First-principles data

an antipolar Pbca HfO2 (011) slab in vacuum (8 cation layers) (clean slab, indexed to a 10.0 × 5.2 × 5.0 Å bulk cell) was studied in r²SCAN+rVV10 (remark: not checked against measurements; the k-mesh can miss a band edge), where its average ionization potential of the two surfaces equals 6.70 eV, its electron affinity χ (two-surface average) equals 2.13 eV and its calculated bandgap energy (counting any surface states) equals 4.6 eV. TiO2 in the α-PbO2 structure with 2 Ti replaced by In and 1 oxygen vacancy in a cell of 8 formula units (lowest-energy configuration found, zero stress) was studied in PBEsol (remark: the same calculation in r2SCAN+rVV10 missed its lab check; the α-PbO2-type cell is partly reconstructed; these methods wrongly put other TiO2 phases below rutile; the α-PbO2-type cell's phonons weren't tested), where its E − E_rutile equals 22.2 meV per formula unit.